First-principles data

compound; symmetry; system; method; remark; result
monoclinic Br4 I2 K2 Ti1; C2/m; (001) surface, 18.7 Å film; GGA-PBEsol; -; surface energy per unit area 0.06 J/m²
Sr3V2O8; R-3m; Br substituting for O (2-fold site), 1 in 16; PBEsol+U; -; "M_tot per cell 1 μB; highest spin magnetic moment among all atomic sites 1.038 μB"
cubic Ag1 Al2 Ni1; Fm-3m; -; EAM (force field); -; average volume per atom 15.9 Å3/atom
monoclinic Co3 Fe1 Pt1; P2_1/m; -; r²SCAN; -; shortest interatomic distance 2.442 Å
vacancy-ordered double perovskite Rb2ZrCl6; Fm-3m; (111) surface, 11.7 Å film; HSE; -; "nearest-neighbor distance averaged over all atoms 2.700 Å; slab thickness between the outermost nuclei 8.826 Å; shortest interatomic distance 2.450 Å"
Mg5Ag2Zn; Pbam; Ga substituting for Zn, 1 in 4; r²SCAN; -; DOS near EF (about ±0.4 eV) 0.273 states/eV per atom
Ca2VIr3; P63/mmc; (10-10) surface, 14.2 Å film; HSE; doubtful: it includes the strain energy of another functional's geometry; surface energy per unit area 1.57 J/m²
rhombohedral ordered OsSi0.25Ge0.75; R3; -; HSE; -; "onset energy of strong light absorption (abs. coeff. 10/μm) 1.826 eV; power reflection coefficient at 589 nm 42.56 %; refractive index at 589 nm 4.666; Im(ñ) at 589 nm 0.624; refractive index at 193 nm 3.237; Im(ñ) at 193 nm 1.868"
cubic F1 In2 N1 Sr6; Fm-3m; Sn incorporated on the In sublattice (Sn_{In}), 1 in 8; rev-vdW-DF2; doubtful; DOS near EF (about ±0.4 eV) 0.597 states/eV per atom
Ca2MnSnSe4; P2/m; neutral Se vacancy (next to 3 Ca, 1 Mn and 2 Sn), 32-atom cell, from the pure elements; GGA-PBEsol; -; defect formation energy 3.04 eV
orthorhombic Cd1 K1 Rb1 S4 Si1; I222; -; HSE; -; "a-axis length 6.566 Å; cell parameter along the b axis 7.832 Å; c-axis length 8.012 Å; density ρ 3.171 g/cm³; nearest-neighbor distance averaged over all atoms 2.480 Å; mean bond length at the Rb site for 14-fold coordination 3.569 Å"
rhombohedral Ag1 Co3 Nb1 Ni1; R3m; -; HSE; -; "DOS near EF (about ±0.4 eV) 0.505 states/eV per atom; spin polarisation in the vicinity of the Fermi level -36.48 %; highest spin magnetic moment among all atomic sites 1.919 μB"
monoclinic Ag1 Cu3 Sr4 Zn2; Cm; -; BEEF-vdW; -; calculated band gap Eg 0.00 eV
rhombohedral molybdenum diboride; -; Pd incorporated on the Mo sublattice (Pd_{Mo}), 7.14% Pd; r²SCAN; -; "a-axis length 3.013 Å; c-axis length 20.96 Å; mean dopant-site bond length (CN = 10) 2.408 Å; lattice volume change on a per-atom basis 0.407 %"
orthorhombic Al4 Cu1 Ni3; Pmmm; Co incorporated on the Cu sublattice (Co_{Cu}), 1 in 4; GGA-PBEsol; -; DOS near EF (about ±0.4 eV) 0.391 states/eV per atom
triclinic Ru7 S1 Si8; P1; middle pair; r²SCAN; doubtful: a label or description may not fit the structure that was computed; pair interaction energy (negative = attractive) -1.058 eV
monoclinic Cd1 Ga1 In1 O4; Cm; -; HISS; -; "calculated width of the largest electronic gap close to EF 3.153 eV; calculated energy gap between occupied and unoccupied states 3.153 eV"
orthorhombic Co5 Mn1 Ni4; Pmmm; -; HSE; -; "DOS near EF (about ±0.4 eV) 0.374 states/eV per atom; spin polarisation in the vicinity of the Fermi level -45.74 %; highest spin magnetic moment among all atomic sites 4.032 μB"
tetragonal Ag1 Au4 Nb1; P4/mmm; -; r²SCAN; -; "a-axis length 2.936 Å; c-axis length 12.15 Å"
monoclinic In5 Pt1; P2_1/m; (100) surface, 4.2 Å film; r2SCAN+SOC; -; DOS near EF (about ±0.4 eV) 0.597 states/eV per atom
tetragonal Ag1 Hf2 Pd3; P4mm; neutral antisite Hf on the Pd sublattice (Hf_{Pd}) (next to 1 Ag, 5 Hf and 4 Pd), 24-atom cell, from the pure elements; r2SCAN+SOC; doubtful: it includes the strain energy of another functional's geometry; defect formation energy 2.70 eV
cubic C1 In2 La6 O1; Fm-3m; N incorporated on the C sublattice (N_{C}), 1 in 4; HSE; -; DOS near EF (about ±0.4 eV) 0.402 states/eV per atom
MgMnVP2O8F2; P-1; neutral V interstitial, 30-atom cell, from the pure elements; WC; doubtful: it includes the strain energy of another functional's geometry; defect formation energy -1.11 eV
cubic Al2 Ni1; Fm-3m; -; MACE-MPA-0 (machine-learned potential); -; average volume per atom 15.2 Å3/atom